Formula & Space group & Method & Bulk modulus [GPa] \\
\hline
Nb4C5 & I4/m & MACE-MPA-0 (machine-learned potential) & 203 \\
FeRh2In & P4/mmm & PBEsol & 196 \\
Cd3HgSe2Te2 & Amm2 & PET-OMat-S (machine-learned potential) & 39 \\
NaBa2PtO6 & #123 & SevenNet-0 (machine-learned potential) & 94 \\
SrLi2SiTe4 & #23 & SOGGA & 30 \\
half-Heusler TiCoAs & - & LDA & 194 \\
CoIrGeSi3 & #160 & r2SCAN & 166 \\
ordered Zr3Co2Si1.5Ge1.5 & #38 & SevenNet-0 (machine-learned potential) & 156 \\
RbCaSbBr6 & P312 & PBEsol & 11 \\
MgSnZn2O4 & #25 & MACE-MPA-0 (machine-learned potential) & 70 \\
ordered Cd0.4Hg0.4Zn0.2Se & #119 & Stillinger-Weber (force field) & 55 \\
ordered SrZnGe0.5Sn0.5 & #187 & HSE12s & 43 \\
Rh8Au & #139 & SevenNet-l3i5 (machine-learned potential) & 244 \\
WIrCu4 & #216 & HSE06 & 236 \\
C10Br8 & #14 & SevenNet-0+D3(BJ) (machine-learned potential) & 10 \\
Ba4Mg3Cd & P4/mmm & r2SCAN & 18 \\